DFT results

Task: estimate the HSE06@PBE result for a (111)-oriented diamond cubic silicon surface (6.3 Å thick hydrogen-passivated film).
Answer: E$_{vac}$ − E$_{CBM}$ 3.20 eV

Task: estimate the PBE result for a (110)-oriented film of silica (SiO$_2$) (thickness ≈ 11 Å).
Answer: E$_{vac}$ − E$_{CBM}$ 3.60 eV

Task: estimate the PBEsol result for a (11-20)-oriented Ga$_2$AlPAs$_2$ surface in P3m1 (6.0 Å thick film).
Answer: E$_{vac}$ − E$_{CBM}$ 5.01 eV

Q: What does HSE06@PBE give for a (110) film of HgTe (about 12 Å thick, with Se for the outermost Te)?
A: The E$_{vac}$ − E$_{CBM}$ is 4.72 eV.